HSE06 gives Cs2Sr3Ti4O11F2 in Amm2 a calculated direct gap E<sub>g</sub>^dir of 4.00 eV. HSE06 gives monoclinic tetrafluoroethene (C<sub>2</sub>F<sub>4</sub>) in No. 14 a calculated direct gap E<sub>g</sub>^dir of 6.66 eV. r2SCAN+rVV10 predicts that tetragonal In<sub>2</sub>Cd<sub>6</sub>TlLi<sub>3</sub>Te<sub>4</sub>Se<sub>8</sub> in No. 81 has a calculated direct gap E<sub>g</sub>^dir of 1.05 eV. HSE06 predicts that orthorhombic La<sub>2</sub>SrO<sub>4</sub> in No. 62 has a calculated direct gap E<sub>g</sub>^dir of 4.75 eV and a calculated E<sub>g</sub>^SOC of 4.66 eV. HSE06 predicts that monoclinic Ti<sub>2</sub>Ga<sub>2</sub>O<sub>7</sub> in No. 14 has a calculated direct gap E<sub>g</sub>^dir of 5.24 eV, a calculated E<sub>g</sub>^SOC of 5.21 eV, a density ρ of 4.13 g/cc and a formation energy with respect to competing phases of 81 meV/atom. HSE06 gives monoclinic AlInSeS in No. 15 a calculated direct gap E<sub>g</sub>^dir of 2.20 eV and a calculated E<sub>g</sub>^SOC of 2.14 eV. HSE06 gives HgCrO4 in Cmcm a calculated direct gap E<sub>g</sub>^dir of 2.73 eV. HSE06 predicts that orthorhombic SnInZnN<sub>3</sub> in No. 58 has a calculated direct gap E<sub>g</sub>^dir of 0.96 eV.